Simulation summary

Crystal	Symmetry	System	Theory	Theoretical VBM–CBM gap [eV]
KCuH2	C2/m	(110)-oriented surface, film 4.2 angstroms in thickness	GW (G₀W₀@PBEsol)	4.07
Cs2SrMnBr6	P-3m1	(10-10)-oriented surface, film 6.7 angstroms in thickness	WC	2.18
Cu2AgInP2O8	C2/m	-	HSE06	2.79
VIr3In2	P4/mmm	(101) surface, 5.6 Å film	PBEsol+DMFT	0.00